Computed values

RuNi₃Co₂ [P3m1] / PBEsol+DMFT / maximum dynamically screened moment of a d shell in the paramagnetic state: 0.864 μB / highest instantaneous on-site magnetic moment of the d electrons: 1.650 μB / quasiparticle mass enhancement 1/Z: 2.080
C₅H₅FBrN [P2₁/m], at 3 gigapascals / DD-r²SCANH / computed VBM–CBM gap: 4.81 eV
Ru₆Al₄SiGe [C2/m], -0.5% uniaxial deformation along [100] / GGA-PBEsol / cell volume per atom: 13.0 A^3/atom
TaCo [P4/mmm] / HSE06 (remark: doubtful: a missing or small moment may come from starting with too little spin, or none) / K_0: 244 GPa